Within DFT (LDA), Cr substituting for V (site 2 of 2) in V4InC2As [P-6m2] (1 in 16) is found to have a density of states N(E) averaged over approximately E_F ± 0.4 eV of 0.669 states/eV per atom.
Within DFT-r2SCAN, a neutral Ca monovacancy in CaCuAl [I4/mmm] (calculated in a cell of 30 atoms) is found to have a density of states N(E) averaged over approximately E_F ± 0.4 eV of 0.395 states/eV per atom.
Y2AgCu4Ga3 [P-4m2] was studied in HISS, where its density of states N(E) averaged over approximately E_F ± 0.4 eV equals 0.412 states/eV per atom.
Within DFT-PBEsol, Ta6Mo3W2Co [Immm] is found to have a density of states N(E) averaged over approximately E_F ± 0.4 eV of 0.644 states/eV per atom, a shear modulus (VRH average) of 105.0 GPa, a modulus of elasticity (Hill average) of 276.3 GPa, a frequency of the highest optical mode at Γ in the computed cell of 242.8 1/cm, an excess enthalpy over a mechanical mixture of Immm Ta6Mo5Co and Immm Ta6W5Co of 3.977 meV atom⁻¹ and a Hill-averaged Poisson ratio of 0.316.
Sc substituting for Zr in Zr3Au3Cu2 [P-62m] (1 in 9) was studied in r2SCAN+SOC, where its density of states N(E) averaged over approximately E_F ± 0.4 eV equals 0.787 states/eV per atom.
A neutral Ge-on-Pd antisite (site 3 of 3) in RuPd5GeSi2 [Amm2] (36-atom cell) was studied in DFT-r2SCAN, where its density of states N(E) averaged over approximately E_F ± 0.4 eV equals 0.338 states/eV per atom.
Within r2SCAN+SOC, Ti-site Zr in TiTaWAl [F-43m] (1 out of 8) is found to have a density of states N(E) averaged over approximately E_F ± 0.4 eV of 0.545 states/eV per atom.
2H-TaSe2 [P63/mmc] was studied in DFT-HSE06, where its density of states N(E) averaged over approximately E_F ± 0.4 eV equals 0.563 states/eV per atom.
Ga-site Cd in Sc5Ru4Ga [P4/mmm] (1 out of 4) was studied in DFT-PBEsol, where its density of states N(E) averaged over approximately E_F ± 0.4 eV equals 0.704 states/eV per atom.
MgY2Zn2Cd2 [C2/m] was studied in r2SCAN+D3(BJ)-ATM, where its density of states N(E) averaged over approximately E_F ± 0.4 eV equals 0.542 states/eV per atom and its excess enthalpy over a mechanical mixture of C2/m MgY2Zn4 and C2/m MgY2Cd4 equals -0.731 meV atom⁻¹.
Within HISS, La2PtNi3As4 [C222] is found to have a density of states N(E) averaged over approximately E_F ± 0.4 eV of 0.329 states/eV per atom.
The neutral C interstitial in Mg8ScPt6 [R-3] (calculated in a cell of 30 atoms) was studied in DFT-HSE06, where its density of states N(E) averaged over approximately E_F ± 0.4 eV equals 0.316 states/eV per atom.
TiMo3S2Se6 [P3m1] was studied in GFN1-xTB (tight binding) (remark: doubtful: it relaxed to a cell whose proportions differ from the given one's by over 8%), where its density of states N(E) averaged over approximately E_F ± 0.4 eV equals 0.289 states/eV per atom.
InVSe2 [P-6m2] was studied in DFT-HSE06, where its density of states N(E) averaged over approximately E_F ± 0.4 eV equals 0.448 states/eV per atom.
Sb-site Sn in SbTe5 [P2/m] (1 out of 4) was studied in DFT-r2SCAN, where its density of states N(E) averaged over approximately E_F ± 0.4 eV equals 0.410 states/eV per atom.
Within DFT-PBEsol, Mn-site Lu in Heusler MnFe2Si (1 out of 8) is found to have a density of states N(E) averaged over approximately E_F ± 0.4 eV of 0.732 states/eV per atom, a spin polarisation in the vicinity of the Fermi level of 74.53 %, a net magnetic moment of the simulation cell (spin only) of 20 μ_B and a largest local spin magnetic moment μ_spin of 2.482 μ_B.